DFT results

With DFT-PBE, we obtain for S1 Se1 Zn2 in P3m1 a conduction-band effective mass of 0.13 m0.